Computed values

r2SCAN+rVV10 predicts that the reaction Si-H + HBr → Si-Br + H2 of one molecule with one Si-H bond in hydrogenated amorphous silicon, with 10% H (modelled as H12Si108) (at one 1.5 Å bond picked as typical, with the attacked Si bonded to H at 1.50, Si at 2.38, Si at 2.39 and Si at 2.41 Å, and the leaving H to 1 Si, in the product) (remark: a learned potential made the glass) has a Si···Br separation of the attacked centre and the guest molecule's Br of 2.33 Å.
r2SCAN+rVV10 predicts that the reaction Si-H + HBr → Si-Br + H2 of one molecule with one Si-H bond in Si-rich a-SiN:H with 13 at.% H (Si52N56H16 model) (at one 1.48 Å bond picked for a low transition state, with the attacked Si bonded to 1 H and 3 N, and the leaving H to 1 Si, in the product) (remark: the glass is a bond-switching model) has a Si···Br separation of the attacked centre and the guest molecule's Br of 2.25 Å.